Relaxed structures from a DFT study of S on O's site near the interface of amorphous HfO2 on monolayer WS2

They can include metastable forms and reference structures, such as a clean host or a free molecule. Learned potentials proposed many of the starting structures, and made any amorphous part.

A periodic cell (H16Hf92O191S65W32, charge +3, net moment 1 μB), relaxed in HSE06+D3(BJ):
396
Lattice="12.6809 10.9819 0 -12.6808 10.9819 0 0 0 19.6542" pbc="T T T"
S 1.18 1.429 1.525
S -3.577 4.175 1.478
S -0.405 4.179 1.467
S 2.756 4.179 1.502
S -5.177 6.943 1.479
S -2.001 6.932 1.454
S 1.181 6.936 1.458
S 4.332 6.936 1.49
S 7.511 6.912 1.478
S -9.912 9.68 1.504
S -6.763 9.688 1.526
S -3.594 9.709 1.515
S -0.408 9.702 1.463
S 2.76 9.695 1.468
S 5.913 9.681 1.482
S 9.101 9.677 1.476
S -8.338 12.418 1.509
S -5.17 12.424 1.514
S -1.994 12.437 1.541
S 1.163 12.429 1.504
S 4.32 12.431 1.48
S 7.492 12.424 1.451
S 10.693 12.423 1.488
S -3.572 15.15 1.526
S -6.756 15.153 1.501
S -0.412 15.156 1.517
S 2.741 15.164 1.519
S 5.913 15.161 1.48
S -1.993 17.887 1.486
S 1.173 17.911 1.502
S 4.321 17.927 1.514
S -0.398 20.658 1.474
W -0.435 0.503 3.044
W -1.994 3.276 3.033
W 1.167 3.294 3.047
W -6.754 6.012 3.031
W -3.589 6.016 3.011
W -0.41 6.023 3.002
W 2.754 6.022 3.031
W 5.921 6.016 3.036
W -5.179 8.756 3.048
W -1.983 8.759 3.008
W 1.175 8.763 3.007
W 4.335 8.768 3.029
W 7.495 8.752 3.01
W 2.75 11.511 3.043
W 5.914 11.509 3.02
W 9.074 11.51 3
W 4.341 14.249 3.044
W 7.506 14.249 3.013
W -3.589 16.998 3.046
W -1.986 19.73 3.013
W 1.175 19.742 3.046
W -8.34 8.763 3.069
W -9.903 11.495 3.067
W -6.755 11.511 3.072
W -3.591 11.518 3.072
W -0.404 11.498 3.059
W 1.17 14.246 3.076
W -8.343 14.251 3.057
W -5.174 14.253 3.061
W -1.99 14.262 3.089
W -0.409 16.995 3.054
W 2.756 16.995 3.06
S -2.003 6.928 4.545
S 9.085 9.657 4.52
S 1.158 1.434 4.557
S -3.591 4.191 4.569
S -0.424 4.227 4.57
S 2.759 4.211 4.598
S -5.164 6.919 4.58
S 1.169 6.939 4.566
S 4.338 6.942 4.583
S 7.5 6.945 4.579
S -3.571 9.644 4.562
S -0.398 9.642 4.561
S -9.928 9.663 4.619
S -6.748 9.671 4.624
S 2.75 9.67 4.577
S 5.925 9.678 4.577
S -8.333 12.429 4.619
S -5.176 12.431 4.625
S -1.997 12.411 4.626
S 1.172 12.404 4.609
S 4.345 12.416 4.59
S 7.496 12.419 4.562
S 10.623 12.406 4.559
S -6.762 15.183 4.601
S -3.595 15.183 4.618
S -0.401 15.185 4.626
S 2.775 15.164 4.614
S 5.938 15.165 4.577
S -2.007 17.918 4.585
S 1.178 17.913 4.604
S 4.357 17.901 4.596
S -0.423 20.634 4.578
H 9.025 10.047 6.628
H -3.665 10.165 6.685
O -0.939 2.631 6.94
H -1.514 7.284 6.917
H -1.353 18.577 7.011
H -3.643 14.413 7.106
H 8.611 14.452 7.079
Hf 0.778 1.704 7.154
O 2.461 13.013 7.237
O 2.671 2.373 7.32
O -0.758 10.629 7.274
O 9.209 10.683 7.326
O 11.943 11.095 7.306
H 6.136 5.484 7.415
O -0.671 7.341 7.377
O -3.507 10.812 7.377
O -0.602 13.595 7.386
O -0.49 18.713 7.415
O 6.722 6.25 7.515
Hf -1.887 12.162 7.541
Hf 10.327 12.395 7.496
H 6.375 16.426 7.472
O 3.712 17.68 7.526
O -5.916 6.315 7.629
O 8.551 13.672 7.646
O 1.624 15.851 7.632
O 3.576 6.376 7.732
O 1.413 4.668 7.766
O 4.262 9.705 7.804
O 5.344 14.89 7.757
O 1.861 9.701 7.909
O -3.698 13.885 7.915
O -7.392 14.809 7.903
O -7.325 12.076 8.146
O -11.118 11.107 8.152
O 5.117 12.014 8.245
Hf 3.639 15.807 8.212
Hf 3.377 4.454 8.317
O -8.65 9.901 8.281
Hf 3.019 11.426 8.273
Hf 1.081 13.915 8.348
Hf -0.06 9.178 8.376
O -1.49 16.128 8.375
O -5.108 8.985 8.526
O 7.538 8.955 8.523
Hf -0.093 20.537 8.472
O -1.704 4.683 8.583
Hf -0.008 5.706 8.551
Hf 3.204 8.092 8.553
Hf 6.479 13.533 8.637
Hf -5.965 13.68 8.642
Hf 0.219 16.998 8.596
Hf -9.288 12.033 8.689
Hf 5.913 10.14 8.844
Hf -9.222 8.057 8.861
Hf -6.702 10.205 8.863
O 1.208 7.455 9
O 1.374 18.967 8.972
Hf 7.196 6.949 9.239
O 7.459 11.621 9.24
Hf -5.426 7.054 9.336
O -5.159 11.618 9.3
O 1.093 12.162 9.305
O -1.962 8.822 9.425
Hf -3.556 10.088 9.424
Hf 9.019 10.105 9.412
O -2.191 11.733 9.445
O 10.318 11.909 9.402
O -3.501 17.514 9.376
O -1.905 20.037 9.377
O -3.518 6.407 9.512
O 5.271 7.986 9.522
O 3.051 14.316 9.527
O 7.488 15.351 9.628
O -5.105 15.476 9.569
Hf -2.968 15.492 9.571
S 0.522 2.441 9.672
O -7.305 8.062 9.676
O 3.221 2.857 9.821
Hf -3.107 4.414 9.928
O 0.721 15.359 9.98
O 3.62 16.814 10.02
O 0.665 3.904 10.162
O 3.582 5.347 10.25
O 0.451 9.682 10.3
O 3.166 11.093 10.279
O 0.408 20.958 10.373
O -0.4 6.39 10.51
O -9.705 11.283 10.536
O 5.91 13.512 10.544
O -6.639 13.552 10.485
O -0.322 17.725 10.453
O -1.527 14.275 10.578
O 3.016 8.189 10.659
O -7.017 10.683 10.749
O 5.796 10.508 10.783
O -1.591 3.242 10.929
O -4.199 8.557 10.885
O 8.522 8.579 10.864
Hf -2.405 18.436 10.929
Hf -2.441 7.39 10.985
O -4.097 13.656 11.006
O 3.094 19.26 10.966
O 6.448 6.171 11.075
O 8.548 13.628 11.08
O -6.113 6.239 11.154
Hf 4.553 6.895 11.234
Hf 0.895 7.923 11.151
Hf 1.179 11.482 11.166
O 8.847 10.945 11.335
O -3.747 10.951 11.339
Hf -2.328 12.622 11.309
O -2.341 16.452 11.324
Hf 0.924 19.174 11.275
Hf 7.05 12.047 11.446
Hf -5.522 12.051 11.408
Hf 10.271 12.517 11.433
Hf 2.814 15.017 11.382
Hf -11.519 11.536 11.516
Hf 4.659 17.792 11.51
Hf 3.054 3.881 11.639
O -2.426 5.426 11.567
Hf -5.778 15.135 11.581
Hf 6.785 15.14 11.584
Hf -0.434 15.76 11.689
Hf -8.651 10.133 11.883
Hf 4.042 10.162 11.851
Hf -0.511 4.723 11.968
O 1.826 13.292 12.046
O 1.547 16.474 12.045
O 1.506 5.245 12.107
O -0.988 8.226 12.14
O 4.787 15.551 12.11
O -1.038 19.37 12.15
O -0.611 11.76 12.169
O -0.693 0.754 12.348
O 1.818 2.275 12.33
O 2.066 10.173 12.443
O -7.72 15.107 12.39
O 5.144 8.518 12.451
O -7.404 8.58 12.496
O -10.686 10.123 12.579
Hf -4.373 9.31 12.802
Hf 8.264 9.311 12.79
O -3.371 7.422 13.036
O 1.553 7.808 13.013
O 4.553 11.604 13.008
O -5.781 13.375 13.042
O 6.791 13.455 13.05
O -4.425 15.649 13.039
O -3.376 18.399 12.991
O -4.533 4.686 13.065
O 3.769 6.435 13.093
O -5.591 10.841 13.118
O 1.413 18.856 13.142
O 7.122 10.893 13.193
O -8.229 11.487 13.181
O -2.829 12.701 13.287
O -0.335 14.574 13.328
O 9.764 12.668 13.387
O 3.766 17.618 13.377
O -2.677 9.834 13.537
O -0.397 3.529 13.586
O 9.925 9.852 13.599
O -0.534 17.135 13.643
O -0.5 6.088 13.7
O 2.838 15.002 13.659
O 2.857 3.978 13.83
Hf 1.849 6.042 14.043
Hf -1.607 7.956 14.097
Hf -1.45 11.368 14.123
Hf 1.372 13.587 14.124
Hf 1.801 17.058 14.066
Hf -1.637 18.946 14.094
O 6.06 5.925 14.188
O -6.658 6.049 14.232
Hf 1.339 2.595 14.339
Hf 5.003 7.672 14.31
Hf 11.145 11.351 14.275
Hf -4.119 13.983 14.302
Hf 8.519 14.024 14.34
Hf -4.6 6.303 14.437
Hf -7.552 7.917 14.424
O 7.174 8.305 14.363
Hf 1.626 9.42 14.36
Hf -4.602 17.269 14.4
Hf 4.716 4.428 14.531
O -5.408 8.34 14.453
O -0.396 9.597 14.518
Hf -6.768 11.826 14.456
Hf 5.874 11.908 14.453
Hf 4.626 15.556 14.538
Hf 1.58 20.388 14.534
O 1.732 11.511 14.624
O -0.456 20.578 14.632
O 3.577 9.068 14.808
O -11.002 11.49 14.775
O -9.139 9.093 14.948
O 4.806 13.541 15.142
O -2.651 6.18 15.187
O -7.86 13.424 15.215
Hf -1.111 15.768 15.184
O -2.674 17.174 15.153
Hf -1.109 4.759 15.319
O -0.203 12.757 15.322
O 0.935 15.522 15.306
O 0.984 4.547 15.44
O 1.315 7.519 15.375
O -0.242 1.73 15.503
O -4.877 4.564 15.539
O 3.527 5.907 15.47
O -5.135 12.745 15.541
O 7.508 12.774 15.547
O -2.473 14.258 15.462
O -4.864 15.504 15.511
O 1.367 18.49 15.479
O -2.519 3.277 15.557
O -6.925 10.182 15.6
O 3.329 16.671 15.624
O 5.706 10.338 15.679
O -2.45 11.525 15.795
O -2.649 8.698 15.889
O 9.955 8.712 15.93
O 10.154 11.536 15.934
O 2.292 13.573 16.087
O 2.268 2.545 16.241
O 5.264 7.817 16.333
O -0.667 6.483 16.541
O 7.858 6.935 16.469
O -4.797 6.954 16.531
O -7.434 7.782 16.46
O -0.694 17.499 16.457
Hf 7.067 8.899 16.565
O 1.681 9.664 16.608
O -7.38 15.479 16.627
O 5.303 15.531 16.628
Hf -5.583 8.9 16.679
Hf 1.321 11.699 16.681
Hf 3.918 9.507 16.82
O -11.062 9.632 16.765
Hf -11.417 11.665 16.846
Hf -8.802 9.451 16.958
Hf -1.413 13.066 17.028
O -4.554 10.524 17.142
Hf 4.248 13.435 17.108
Hf -2.508 18.082 17.142
Hf -1.469 2.064 17.172
Hf -2.471 7.125 17.166
O 8.067 10.505 17.205
Hf -8.426 13.378 17.168
O -0.823 15.051 17.157
O -0.834 4.043 17.272
Hf 0.867 7.722 17.272
Hf -2.366 10.193 17.342
O 3.365 11.513 17.275
Hf 1.252 14.954 17.286
Hf -5.465 16.056 17.336
Hf 1.25 3.96 17.417
Hf -5.451 5.084 17.378
O -0.565 11.112 17.389
O -9.335 11.471 17.386
Hf 0.808 18.655 17.351
Hf 3.825 5.987 17.474
Hf 10.229 10.16 17.451
O 12.042 11.086 17.538
Hf -4.891 12.535 17.512
Hf 7.746 12.526 17.523
Hf 3.808 16.929 17.55
O 3.081 7.911 17.786
O 1.683 5.914 17.895
O -6.839 12.47 17.94
O 5.812 12.568 17.942
O 1.62 16.862 17.946
O 3.062 18.855 17.909
O -1.017 8.477 17.953
O 0.588 13.185 17.987
O -1.08 19.39 18.012
O 0.562 2.184 18.137
O 3.296 3.984 18.087
O 5.658 9.403 18.132
O -4.874 14.412 18.147
O 7.858 14.414 18.137
O 3.264 14.937 18.092
O -7.019 9.561 18.159
O -2.899 12.258 18.179
O -3.521 16.625 18.244
O -3.487 5.664 18.264
O -3.662 8.546 18.285
O 8.96 8.483 18.292
O 9.712 12.221 18.294
H -6.879 10.49 18.408
O 5.689 6.114 18.518
H 5.857 10.25 18.547
O 5.691 17.012 18.589
H -3.111 4.881 18.672
H -3.158 15.844 18.666
H 5.861 6.921 19.009
H -6.818 6.706 19.248
H 8.821 8.306 19.223
H -3.75 8.47 19.236

A periodic cell (H16Hf92O191S65W32, charge +2), relaxed in HSE06+D3(BJ):
396
Lattice="12.6809 10.9819 0 -12.6808 10.9819 0 0 0 19.6542" pbc="T T T"
S -2.006 6.983 1.449
S 1.181 6.997 1.439
S 1.181 1.477 1.497
S -3.578 4.224 1.485
S -0.415 4.23 1.451
S 2.766 4.237 1.475
S -5.176 6.987 1.482
S 4.344 7 1.479
S 7.517 6.971 1.476
S -9.909 9.73 1.492
S -6.758 9.737 1.516
S 5.923 9.744 1.491
S 9.105 9.729 1.471
S -3.59 9.763 1.508
S -0.405 9.758 1.457
S 2.768 9.755 1.467
S -8.33 12.47 1.489
S -5.163 12.478 1.506
S -1.989 12.491 1.54
S 1.17 12.485 1.509
S 4.327 12.487 1.491
S 7.495 12.48 1.461
S 10.697 12.472 1.484
S -6.744 15.207 1.492
S -3.564 15.199 1.526
S -0.408 15.207 1.522
S 2.746 15.217 1.529
S 5.915 15.214 1.492
S -1.988 17.939 1.484
S 1.178 17.957 1.501
S 4.325 17.974 1.518
S -0.396 20.713 1.468
W -0.422 0.563 3.04
W -1.993 3.321 3.032
W 1.172 3.34 3.011
W -6.752 6.066 3.041
W -3.584 6.066 3.016
W -0.405 6.078 2.986
W 2.757 6.081 3.006
W 5.924 6.07 3.028
W -5.176 8.807 3.041
W -1.98 8.811 3.001
W 1.179 8.818 2.998
W 4.341 8.824 3.027
W 7.504 8.808 3.014
W -9.903 11.556 3.046
W 2.755 11.565 3.049
W 5.921 11.566 3.032
W 9.082 11.559 3
W -8.336 14.304 3.036
W 7.511 14.303 3.025
W -3.587 17.049 3.042
W -1.981 19.785 3.01
W 1.18 19.796 3.035
W -8.338 8.818 3.061
W -6.751 11.564 3.058
W -3.587 11.57 3.067
W -0.401 11.551 3.058
W -5.17 14.305 3.058
W -1.986 14.312 3.094
W 1.173 14.299 3.083
W 4.344 14.303 3.056
W -0.406 17.047 3.055
W 2.758 17.049 3.067
S -0.412 4.278 4.548
S -1.99 6.98 4.542
S 1.175 6.989 4.549
S 9.097 9.713 4.529
S 1.176 1.502 4.55
S -3.58 4.239 4.578
S 2.759 4.268 4.559
S -5.158 6.976 4.583
S 4.337 6.991 4.571
S 7.502 6.994 4.577
S -9.926 9.729 4.605
S -6.746 9.727 4.614
S -3.568 9.694 4.552
S -0.394 9.691 4.555
S 2.752 9.719 4.577
S 5.931 9.729 4.582
S 10.633 12.448 4.557
S -8.332 12.483 4.598
S -5.177 12.481 4.618
S -1.996 12.455 4.629
S 1.174 12.455 4.612
S 4.347 12.469 4.601
S 7.51 12.473 4.573
S -6.765 15.234 4.591
S -3.594 15.235 4.619
S -0.4 15.238 4.632
S 2.775 15.219 4.623
S 5.941 15.221 4.59
S -2.009 17.973 4.577
S 1.178 17.974 4.605
S 4.357 17.964 4.602
S -0.411 20.69 4.568
H -3.664 10.127 6.677
H 8.977 10.194 6.676
O -0.82 2.495 6.764
H -1.464 7.21 6.979
Hf 1.126 2.521 7.109
H -1.562 18.23 7.095
O 3.178 2.751 7.238
H -3.797 3.442 7.247
H -3.591 14.388 7.15
O -0.747 10.554 7.311
O 11.767 10.707 7.325
O 2.452 12.955 7.253
O -0.617 7.28 7.427
O -3.506 10.766 7.376
O 9.072 10.849 7.374
O -0.597 13.53 7.382
O -0.684 18.467 7.409
H -6.355 16.444 7.48
H 6.35 16.399 7.465
O -5.924 6.282 7.614
O 6.813 6.302 7.554
Hf -1.872 12.094 7.559
Hf 10.575 12.264 7.578
O 1.629 15.774 7.644
O 3.717 17.608 7.592
O 1.402 4.515 7.7
O 3.547 6.403 7.656
O -10.994 11.702 7.727
O 4.253 9.688 7.825
O 5.338 14.835 7.8
O -3.68 13.833 7.938
O -7.174 14.947 7.949
O 1.864 9.643 7.97
O 8.83 13.764 7.952
O -7.269 12.108 8.093
O -8.674 9.927 8.221
Hf 3.599 4.49 8.296
Hf 3.018 11.393 8.309
O 5.107 12.006 8.298
Hf 3.626 15.731 8.268
Hf -0.053 9.12 8.436
Hf 1.071 13.848 8.374
O -1.54 16.03 8.388
O -1.661 4.703 8.525
O -5.155 8.964 8.521
O 7.519 8.978 8.534
Hf -0.351 20.259 8.453
Hf 0.04 5.646 8.612
Hf 3.218 8.065 8.603
Hf -9.269 12.182 8.616
Hf 0.196 16.884 8.617
Hf 6.512 13.531 8.723
Hf -5.873 13.655 8.659
Hf -9.273 8.098 8.788
Hf -6.727 10.231 8.812
Hf 5.889 10.145 8.874
O 1.323 18.881 8.857
O 1.246 7.374 9.063
Hf -5.459 7.026 9.328
Hf 7.224 6.998 9.294
O -5.144 11.584 9.299
O 7.423 11.634 9.312
O 1.066 12.091 9.327
O -1.981 8.783 9.426
Hf -3.581 10.035 9.423
O -3.5 17.469 9.442
O -2.049 19.892 9.42
S 0.541 2.438 9.545
O -3.547 6.366 9.466
Hf 8.964 10.134 9.462
O -2.196 11.674 9.458
O 10.357 11.771 9.497
O -7.371 7.998 9.647
O 5.26 7.98 9.552
O 3.001 14.225 9.572
O -5.073 15.434 9.621
Hf -2.966 15.44 9.635
O 7.433 15.353 9.651
O 3.394 2.963 9.809
Hf -3.136 4.356 9.809
O 0.64 15.309 9.951
O 3.621 16.652 10.112
O 0.704 3.933 10.227
O 3.57 5.453 10.233
O 0.398 20.944 10.212
O 3.16 11.068 10.316
O 0.464 9.601 10.365
O -9.722 11.298 10.427
O -0.48 6.384 10.494
O -6.619 13.516 10.479
O -0.321 17.71 10.456
O 5.871 13.512 10.596
O -1.532 14.212 10.633
O 3.022 8.205 10.73
O -7.042 10.664 10.704
O 5.79 10.473 10.821
O -1.661 3.238 10.888
O -4.231 8.505 10.872
O 8.454 8.546 10.894
O 3.043 19.24 10.871
Hf -2.47 7.333 10.976
O -4.096 13.589 11.01
Hf -2.446 18.388 10.988
O 6.455 6.163 11.092
O 8.489 13.606 11.095
O -6.137 6.232 11.171
Hf 0.896 7.818 11.201
Hf 1.169 11.434 11.2
Hf 0.896 19.21 11.237
Hf 4.564 6.896 11.283
O -3.766 10.889 11.342
Hf -11.576 11.584 11.326
Hf -2.336 12.556 11.323
O 8.792 10.93 11.384
Hf -5.534 12.016 11.4
Hf 10.242 12.519 11.437
Hf 2.903 14.941 11.448
O -2.324 16.404 11.374
O -2.488 5.38 11.521
Hf 6.992 12.03 11.519
Hf 4.635 17.797 11.465
Hf 2.955 3.941 11.557
Hf -5.821 15.111 11.582
Hf 6.809 15.134 11.627
Hf -0.422 15.706 11.709
Hf -8.713 10.154 11.812
Hf -0.565 4.691 11.906
Hf 4.033 10.145 11.89
O 1.448 5.396 12.056
O -1.018 8.176 12.145
O 1.816 13.241 12.091
O 1.561 16.339 12.063
O -0.622 11.713 12.201
O 4.831 15.481 12.211
O -1.046 19.366 12.152
O -0.703 0.741 12.313
O 1.788 2.268 12.262
O -7.782 15.137 12.34
O 5.157 8.52 12.505
O -7.478 8.594 12.462
O -10.778 10.126 12.453
O 2.091 10.215 12.526
Hf -4.386 9.285 12.789
Hf 8.238 9.292 12.82
O -3.397 7.399 13.045
O 4.624 11.618 12.995
O -5.816 13.354 13.032
O -4.454 15.62 13.035
O -3.388 18.373 13.008
O -4.524 4.675 13.111
O 3.744 6.447 13.134
O 1.531 7.847 13.066
O -5.619 10.811 13.105
O -8.263 11.471 13.13
O 6.791 13.45 13.111
O 1.435 18.824 13.076
O 7.136 10.881 13.274
O -2.859 12.657 13.296
O 3.756 17.594 13.334
O 9.759 12.656 13.405
O -0.358 14.533 13.363
O -0.409 3.532 13.548
O -2.7 9.813 13.55
O 9.925 9.816 13.598
O -0.531 17.109 13.62
O -0.522 6.089 13.721
O 2.857 14.942 13.704
O 2.78 4.007 13.758
Hf 1.795 6.048 14.049
Hf 1.808 17.035 14.048
Hf -1.626 7.942 14.095
Hf -1.635 18.916 14.109
O 6.033 5.905 14.191
Hf -1.476 11.346 14.151
Hf 11.144 11.323 14.246
Hf 1.364 13.558 14.154
Hf 1.315 2.572 14.275
O -6.669 6.036 14.256
Hf -4.141 13.957 14.295
Hf 4.988 7.665 14.352
Hf -7.584 7.896 14.381
O -5.442 8.333 14.439
O 7.163 8.281 14.398
Hf 1.613 9.426 14.416
Hf -6.808 11.824 14.416
Hf 8.514 14.006 14.371
Hf -4.624 17.238 14.404
Hf 1.574 20.387 14.447
Hf 4.651 4.434 14.479
Hf -4.618 6.295 14.461
O -0.414 9.587 14.533
Hf 5.874 11.887 14.515
Hf 4.641 15.514 14.552
O -0.457 20.546 14.633
O -11.009 11.475 14.718
O 1.736 11.506 14.694
O -9.157 9.097 14.897
O 3.565 9.059 14.86
O -2.694 17.131 15.145
O -2.666 6.18 15.208
O -7.898 13.431 15.154
O 4.791 13.508 15.195
Hf -1.12 15.74 15.158
Hf -1.123 4.757 15.32
O 0.932 15.511 15.308
O 0.956 4.538 15.426
O 1.295 7.513 15.411
O -0.22 12.732 15.352
O 1.376 18.49 15.424
O -0.252 1.709 15.463
O 3.483 5.877 15.482
O -5.166 12.718 15.523
O -2.492 14.233 15.455
O -4.876 15.476 15.509
O -2.52 3.263 15.567
O -4.887 4.554 15.572
O -6.953 10.201 15.592
O 7.502 12.766 15.597
O 3.338 16.668 15.603
O 5.688 10.31 15.726
O -2.475 11.512 15.821
O -2.658 8.694 15.911
O 9.919 8.683 15.925
O 10.156 11.502 15.912
O 2.272 13.561 16.134
O 2.256 2.539 16.185
O -7.47 7.787 16.422
O 5.254 7.786 16.371
O -0.709 17.537 16.372
O 7.845 6.899 16.475
O -4.828 6.96 16.545
O -0.68 6.453 16.581
Hf 7.068 8.869 16.6
O -7.402 15.454 16.604
Hf -5.626 8.9 16.652
O -11.07 9.625 16.71
O 1.663 9.655 16.66
Hf 1.301 11.693 16.736
O 5.29 15.514 16.656
Hf -11.425 11.651 16.792
Hf -8.829 9.452 16.912
Hf 3.908 9.492 16.868
Hf -1.444 13.065 17.04
Hf -1.471 2.039 17.148
Hf -8.442 13.378 17.122
O -0.853 15.068 17.144
Hf -2.525 18.052 17.129
Hf -2.477 7.122 17.182
O -4.58 10.497 17.165
O 8.055 10.496 17.22
Hf 4.225 13.429 17.153
O -0.84 4.014 17.27
Hf 0.856 7.699 17.306
O -9.351 11.466 17.339
O 3.346 11.502 17.332
Hf 1.225 14.958 17.295
Hf -5.489 16.023 17.33
Hf 0.795 18.668 17.295
Hf 1.24 3.938 17.389
Hf -5.47 5.081 17.401
Hf 10.221 10.142 17.434
Hf -2.385 10.181 17.371
O -0.591 11.111 17.426
Hf 3.81 5.96 17.475
O 12.04 11.062 17.511
Hf -4.919 12.512 17.494
Hf 3.787 16.936 17.533
Hf 7.729 12.518 17.57
O 3.07 7.887 17.814
O 1.677 5.882 17.906
O -6.867 12.468 17.913
O 1.587 16.878 17.912
O 3.038 18.86 17.88
O -1.016 8.467 17.971
O 5.791 12.559 17.98
O 0.543 13.2 18.015
O -1.1 19.367 17.993
O 0.566 2.154 18.098
O 3.28 3.95 18.072
O -7.056 9.539 18.142
O -4.888 14.385 18.143
O 3.235 14.956 18.107
O 5.657 9.365 18.17
O -2.929 12.252 18.189
O 7.831 14.411 18.172
O -3.538 16.604 18.243
O -3.501 5.656 18.269
O -3.641 8.537 18.322
O 8.933 8.457 18.278
O 9.713 12.211 18.281
H -6.912 10.46 18.409
O 5.672 6.063 18.528
H 5.863 10.201 18.602
O 5.664 17.048 18.582
H -3.123 4.869 18.668
H -3.178 15.826 18.674
H 5.844 6.863 19.032
H -6.855 6.78 19.201
H 8.787 8.271 19.206
H -3.72 8.432 19.271
